## ordered VI$_{0.5}$Br$_{1.5}$ (C2/m, No. 12)
r²SCAN+U+rVV10 results
V-site μ$_{spin}$ magnitude (incl. SOC): 2.57 μ_B

## OsNa$_3$O$_4$ (P2/c, No. 13)
r2SCAN results
Os-site μ$_{spin}$ magnitude (incl. SOC): 1.19 μ_B

## IrRhMnTi (F$\bar{4}$3m, No. 216)
r2SCAN results
Mn-site μ$_{spin}$ magnitude (incl. SOC): 3.95 μ_B
Rh-site μ$_{spin}$ magnitude (incl. SOC): 0.54 μ_B
Ir-site μ$_{spin}$ magnitude (incl. SOC): 0.35 μ_B
total spin mag. moment incl. SO coupling: 4.94 μB per formula unit

## GaMnTaC (P6$_3$mc, No. 186)
r2SCAN results
Mn-site μ$_{spin}$ magnitude (incl. SOC): 2.93 μ_B

## NpLi$_2$S$_3$ (C2/m, No. 12)
r2SCAN results
Np-site μ$_{spin}$ magnitude (incl. SOC): 2.75 μ_B

## PaNaSe$_2$ (R$\bar{3}$m, No. 166)
r²SCAN+rVV10 results
Pa-site μ$_{spin}$ magnitude (incl. SOC): 1.24 μ_B

## CrInSbF$_6$ (P1, No. 1)
r²SCAN+U+rVV10 results
Cr-site μ$_{spin}$ magnitude (incl. SOC): 3.00 μ_B
total spin mag. moment incl. SO coupling: 4.00 μB per formula unit

## Cm$_2$S$_3$ (Pnma, No. 62)
r2SCAN results
size of the spin moment μ$_S$ per curium atom with spin-orbit interaction included: 6.55 μ_B

## niobium ditelluride (NbTe$_2$) (R$\bar{3}$m, No. 166)
r²SCAN+rVV10 results
Nb-site μ$_{spin}$ magnitude (incl. SOC): 0.56 μ_B

## Bi2MgRhO6 (P21/c)
r2SCAN results
Rh-site μ$_{spin}$ magnitude (incl. SOC): 0.36 μ_B
total spin mag. moment incl. SO coupling: 0.96 μB per formula unit

## CaCu3Fe2Sb2O12 (Pn-3)
r²SCAN+U results
Cu-site μ$_{spin}$ magnitude (incl. SOC): 0.64 μ_B
Fe-site μ$_{spin}$ magnitude (incl. SOC): 4.01 μ_B
total spin mag. moment incl. SO coupling: 7.00 μB per formula unit

## UPa$_2$La$_3$N$_6$ (C2/m, No. 12)
r2SCAN results
U-site μ$_{spin}$ magnitude (incl. SOC): 1.02 μ_B